Simulation summary

| compound | case | method | remark | result |
|---|---|---|---|---|
| wurtzite AlN with Ga on 16.7% of the cation sites and Gd on 16.7% of the cation sites | stress-free, one quasi-random Al32Ga8Gd8N48 cell, single domain | GGA-PBEsol | not checked against measurements | elastic stiffness C11 284 GPa; elastic stiffness C12 131 GPa; elastic stiffness C13 111 GPa; elastic stiffness C33 279 GPa; elastic stiffness C44 80 GPa |
| polar orthorhombic (Pca21) ZrO2 with Al on 3.12% of the cation sites, Gd on 3.12% of the cation sites and compensating vacancies on 1.56% of the O sites | stress-free, one quasi-random Zr30AlGdO63 cell, single domain, axis 1 the long one and 3 along the polarization as counted from fluorite | LDA | not checked against measurements | elastic stiffness C11 359 GPa; elastic stiffness C22 380 GPa; elastic stiffness C33 370 GPa; elastic stiffness C23 131 GPa; elastic stiffness C13 119 GPa; elastic stiffness C12 150 GPa |
| wurtzite GaN with Zn on 16.7% of the cation sites and Ti on 16.7% of the cation sites | stress-free, one quasi-random Ga32Zn8Ti8N48 cell, single domain | r²SCAN | not checked against measurements | elastic stiffness C11 312 GPa; elastic stiffness C12 134 GPa; elastic stiffness C13 110 GPa; elastic stiffness C33 318 GPa; elastic stiffness C44 80 GPa |
| wurtzite-type ZnO containing 2.08 at.% substitutional sulfur on an anion basis | σ = 0, Zn48O47S supercell, monodomain | HSE | not checked against measurements | elastic stiffness C11 209 GPa; elastic stiffness C12 119 GPa; elastic stiffness C13 103 GPa; elastic stiffness C33 217 GPa; elastic stiffness C44 42 GPa |
| Mg-doped wurtzite ZnO with Mg on 8.33% of cation sites | unstressed single-domain crystal, disorder represented by a single Zn44Mg4O48 quasirandom cell | LDA | not checked against measurements | elastic stiffness C11 219 GPa; elastic stiffness C12 136 GPa; elastic stiffness C13 121 GPa; elastic stiffness C33 231 GPa; elastic stiffness C44 39 GPa |
| polar orthorhombic (Pca21) HfO2 with Gd on 6.25% of the cation sites and Ta on 6.25% of the cation sites | stress-free, one quasi-random Hf28Gd2Ta2O64 cell, single domain, axis 1 the long one and 3 along the polarization as counted from fluorite | r2SCAN+rVV10 | not checked against measurements | elastic stiffness C11 392 GPa; elastic stiffness C22 407 GPa; elastic stiffness C33 391 GPa; elastic stiffness C23 133 GPa; elastic stiffness C13 117 GPa; elastic stiffness C12 154 GPa |
| wurtzite GaN co-doped with Mg (8.33% of cation sites) and Zr (8.33% of cation sites) | (0001) film, biaxial strain ε = 0%, one Ga40Mg4Zr4N48 quasirandom cell, no domain walls | LDA | not checked against measurements | elastic stiffness C11 321 GPa; elastic stiffness C12 138 GPa; elastic stiffness C13 110 GPa; elastic stiffness C33 324 GPa; elastic stiffness C44 83 GPa |
| wurtzite AlN co-doped with Mg (16.7% of cation sites) and Zr (16.7% of cation sites) | (0001) film, biaxial strain ε = +2%, one Al32Mg8Zr8N48 quasirandom cell, no domain walls | r2SCAN+rVV10 | not checked against measurements | elastic stiffness C11 287 GPa; elastic stiffness C12 125 GPa; elastic stiffness C13 119 GPa; elastic stiffness C33 184 GPa; elastic stiffness C44 110 GPa |